Computed values

| Formula | Space group | Case | Theory | Remark | Result |
|---|---|---|---|---|---|
| gaseous W(BCl2O)ClF4 | - | - | ωB97X-D3(BJ) | - | dipole moment 1.62 D |
| a-InGaZnO (In:Ga:Zn = 1:1:2) | - | In atom (bonded to 5 O; 3.74 Å from the defect) at an O vacancy (charge +2; the missing O was bonded to 2 In and 2 Zn; nearest metals Zn at 2.3 Å, In at 2.3 Å, In at 2.4 Å, Zn at 2.9 Å and Zn at 3.2 Å) | r2SCAN meta-GGA | such values missed their lab check, which had only other elements; a learned potential made the glass; includes a lasting rearrangement of the glass | quadrupole coupling C_Q of ¹¹⁵In -190 MHz; field-gradient asymmetry η 0.75 |
| Ta | Im3̄m, cubic | palladium atoms randomly occupying tantalum lattice sites, concentration of 12.0 per 100 host sites | LDA on PBEsol geometries | - | density of states at the Fermi level 0.94 states/(eV atom) |
| Ru | P6₃/mmc, hexagonal | Mn solute atom at the (0001) surface, A-type step (close-packed, square microfacet) on the unreconstructed stepped (011̄9) surface, terraces averaging 10.5 Å in width between alternating A- and B-type steps, substitutional Mn on a first-layer Ru site at the terrace center, 1 Mn per 8.1 Å of step length | RPBE on rescaled PBEsol geometries | - | magnetic moment of Mn 3.4 μB |
| gas-phase Ga(CH₃)₂F···Al(CH₃)₃ adduct formed prior to ligand exchange to Ga(CH₃)₃ and Al(CH₃)₂F | - | singlet state | ωB97X-D3(BJ) | - | Al-F distance (bond that the reaction forms) 3.47 Å; Al-F Mayer bond order (bond that the reaction forms) 0.00 |
| Zn on W's site in amorphous W64B20N16 | - | mean over sites | r2SCAN meta-GGA | not checked against measurements; a learned potential made the glass; only 1 site gave a value; sites were chosen for an easy hop of the host's atom | binding energy to a neighbouring W vacancy (positive if they attract) 0.46 eV; barrier to hop into a neighbouring W vacancy 0.17 eV; activation energy of the vacancy hop relative to W's own (barrier difference less binding) -1.30 eV |
| reaction Rh(EtCp)(cod)* → Rh(EtCp)* + cod* on Rh(111) precovered with 5.7 CO per nm² | - | 1.57 nm² cell, cod: 1,5-cyclooctadiene | optB88-vdW//rev-vdW-DF2 | the same calculation in rev-vdW-DF2 missed its lab check on clean surfaces' barriers; the barrier may be too high, as the path starts above the reactants' lowest state; any barrier to entering the layer is left out; DFT didn't follow the whole path | energy of the transition state relative to the gas-phase reactant -0.91 eV |
| a-InGaZnO (In:Ga:Zn = 1:2:1) | - | Ga atom (bonded to 5 O; 3.50 Å from the defect) at interstitial H (charge -1; as a hydroxyl; nearest metals Zn at 2.3 Å, Zn at 2.4 Å, Zn at 2.6 Å, Ga at 2.8 Å and Ga at 3.5 Å) | LAK on r2SCAN geometries | such values missed their lab check; a learned potential made the glass; metals trap two of the electrons, and in HSE06 such forms are almost never as stable as charge +1; includes a lasting rearrangement of the glass | quadrupole coupling C_Q of ⁷¹Ga -18.4 MHz |
| AbbA BaC-stacked antiparallel heterobilayer of CdCl₂ on GaSe | - | stacking listed bottom to top, anions in uppercase, layers strained to a common in-plane lattice constant | optB86b-vdW | not checked against measurements | valence band maximum relative to the vacuum above -5.910 eV; conduction band minimum relative to the vacuum above -4.259 eV |
| amorphous In-Zn oxide (In:Zn = 1:1) | - | O atom (bonded to 1 In and 2 Zn; 3.74 Å from the defect) at an O vacancy (charge 0; the missing O was bonded to 1 In and 2 Zn; nearest metals Zn at 1.4 Å, Zn at 1.7 Å, In at 1.9 Å, Zn at 3.4 Å and Zn at 3.5 Å) | r2SCAN meta-GGA | not checked against measurements; a learned potential made the glass; with the core hole its sign may differ | initial-state O 1s binding-energy shift (relative to its element's mean in the defect-free film) -0.38 eV; initial-state O 1s binding-energy shift (relative to the same atom without the defect) 0.01 eV |
| HfSiO₄ | I4₁/amd, tetragonal | vacancy–hydrogen defect pair (Va_O–Hᵢ), charge -2, C1 symmetry, local vibrational mode: the only one | r2SCAN meta-GGA | - | harmonic wavenumber 1723 cm-1; harmonic wavenumber (96-site cell, one k-point) 1737 cm-1; harmonic wavenumber (D in place of the defect's H) 1227 cm-1 |
| oxygen vacancy near the HfO₂/Si(001) interface | - | 1.1 Å into the amorphous HfO2 from interface 1, the upper (001) face of Si against HfO2, total charge 0, reaction: the O vacancy + H2 → 2 H on its cations | r2SCAN+rVV10 + transition-state theory with a kT/h prefactor | one path at one site in one model; the bonds that change differ from those named; more than one step, with one saddle converged; the reactants have a lower arrangement; not checked against measurements | log10 of the zero-point-corrected forward rate per second (at 125 °C) 6.6; log10 of the zero-point-corrected forward rate per second (at 400 °C) 9.4 |
| CuCl(110) facet | - | reaction Cu* + Cl* + HNMe2(g) → Cu vacancy + Cu(NMe2)(g) + HCl(g) at a top Cu atom (originally bonded to 3 Cl), 1.60 nm² supercell | ωB97M-V//r2SCAN+rVV10 | r2SCAN+rVV10 missed its lab check on which materials etch; the whole slab distorted, so it may not be the real surface | overall reaction energy per atom removed 4.42 eV |
| aqueous-phase scission of the indium–nitrogen bond in InF₂(H₂O)-NHIn(OH)₂(H₂O) (a molecular model for InN) by H₃PO₄ | - | extra explicit waters: 3, etchant: 1 M, path: new group binds to the metal first | ωB97M-V/SMD//B3LYP-D4 | this method missed its lab check; the metal has fewer neighbors than in many solids, so may react far more easily than its film; the metal may hold too few waters; ωB97M-V's barriers on metals are below measured ones; forms with a further bridge, which can be much lower, were left out | Gibbs energy barrier at 25 °C (largest rise from the reactants or any minimum reached first, even off the path) 85.9 kJ/mol; log10 of the Eyring rate per bond in s⁻¹ (25 °C, 1 mol/L of etchant) -2.3 |
| Al₇BN₈ | Cm, monoclinic | lead atom occupying an aluminum lattice site (Pb_Al), atomically ordered alloy, substitution at the 4b Wyckoff site, 4 neighbouring N atoms, average site–N distance 1.90 Å | HSE06 hybrid DFT | this method missed its lab check on levels | zero phonon line (hole capture at charge 0) 3.19 eV; relaxation energy (hole capture at charge 0) 0.91 eV; mean phonon energy (hole capture at charge 0) 73 meV; lower bound on the Huang Rhys factor (hole capture at charge 0) 12.5; classical barrier to nonradiative capture (hole capture at charge 0) 1.43 eV; emission peak if radiative (hole capture at charge 0) 2.28 eV |
| α-cristobalite SiO₂(101) slab with single (Q3) silanols at a coverage of 4.9 nm⁻² | - | Si atom (in a molecule with no bond to the surface; bonded to O and 3 C) of intact adsorbed SiMe3(OH), adsorbed at a surface density of 0.61 × 10¹⁴ per cm² | r2SCAN+rVV10 | - | bond length Si-O 1.69 Å; bond length Si-C 1.86 Å; height above the adsorbate-free surface's top heavy atom 2.5 Å |
| reaction EtCpH* → (EtCp)* + H* on Ni/Si-terminated NiSi(111) precovered with 1.9 (EtCp) per nm² | - | 1.54 nm² cell, EtCpH: 1-ethylcyclopentadiene | harmonic transition-state theory on rev-vdW-DF2 | this method missed its lab check on clean surfaces' barriers; any barrier to entering the layer is left out | log10 of the reaction probability per collision from the gas (300 °C, if the layer doesn't block it) 0.0 |
| SiH₃SiHSiH₃ adsorbed on Si-terminated PtSi(011) (b < a < c) precovered with 15.8 Si nm⁻² | - | supercell area of 1.58 nm² | rev-vdW-DF2 | the surface itself rearranges; the layer rearranges into a lower form than its reference; the search may have missed a lower arrangement of the layer | net Bader charge on the adsorbate 0.10 e; work function change on adsorption -0.04 eV; highest harmonic wavenumber of the adsorbate 2161 cm-1 |
| a-InGaZnO (In:Ga:Zn = 3:1:2) | - | O atom (bonded to 2 In, 1 Ga and 1 Zn; 3.07 Å from the defect) at an O vacancy with one H 2.1 Å away (charge -1; as H on metal; the missing O was bonded to 3 In; the metals nearest to the vacant site are In at 1.8 Å, In at 2.1 Å, In at 2.5 Å, In at 3.7 Å and In at 3.7 Å) | r2SCAN meta-GGA | not checked against measurements; a learned potential made the glass; the structure isn't a minimum in HSE06; it may ionize in a larger cell; metals trap two of the electrons, and in HSE06 such forms are almost never as stable as charge +1; without the cell's charged background, about 0.2 eV higher per unit of positive charge; with the core hole its sign may differ | initial-state O 1s binding-energy shift (relative to its element's mean in the defect-free film) 0.01 eV; initial-state O 1s binding-energy shift (relative to the same atom without the defect) -0.02 eV |
| a parallel bilayer of WSi2N4 sliding from AbBcBbA BcCaCcB to AbBcBbA CaAbAaC stacking | - | under a vertical pressure of 1 GPa, sites lettered from the bottom, anions in capitals | DFT-LDA | not checked against measurements | 2D elastic constant C11 of one layer 579.2 N/m; 2D elastic constant C12 of one layer 169.4 N/m |
| diamond-cubic Ge | Fd-3m | Os on Ge's site, in its lowest form at each charge | HSE06 hybrid DFT | - | lowest principal value of the elastic dipole (positive if it expands the crystal) (charge -1, Fermi level at the valence band top) -3.1 eV; middle principal value of the elastic dipole (positive if it expands the crystal) (charge -1, Fermi level at the valence band top) -2.6 eV; highest principal value of the elastic dipole (positive if it expands the crystal) (charge -1, Fermi level at the valence band top) 3.3 eV |
| fluorinated (110)-oriented rutile SnO₂ with a surface fluorine concentration of 9.3 atoms nm⁻² | - | reaction Sn* + 4 F* + 3 CH4(g) → Sn vacancy + SnF(CH3)3(g) + 3 HF(g) at a top Sn atom (originally bonded to 5 O and 1 F), 1.29 nm² supercell | rev-vdW-DF2//r2SCAN+rVV10 | r2SCAN+rVV10 missed its lab check on which materials etch; sensitive to the slab's thickness | overall reaction energy per atom removed 6.60 eV |
| the gas-phase protolysis VCl4 + HI → VCl3I + HCl | - | - | ωB97M-V//ωB97X-D3(BJ) | - | Eckart tunneling factor at the highest transition state (100 °C) 1.1; Eckart tunneling factor at the highest transition state (200 °C) 1.1; Eckart tunneling factor at the highest transition state (300 °C) 1.1; Eckart tunneling factor at the highest transition state (400 °C) 1 |
| rearranged F,NH-containing a-Si₃N₄ surface after adsorption of 0.9 HF molecules per nm² | - | 1.16 nm² supercell | r2SCAN+rVV10 | a rebuilt layer, which a real surface needn't reach; one patch of a glass that a learned potential made | mean Bader charge before the modification (surface Si bonded to 1 F of the added atoms) 3.16 e; mean Bader charge after the modification (surface Si bonded to 1 F of the added atoms) 3.25 e; mean length of the intact back bonds to N before the modification (surface Si bonded to 1 F of the added atoms) 1.776 Å; mean length of the intact back bonds to N after the modification (surface Si bonded to 1 F of the added atoms) 1.725 Å |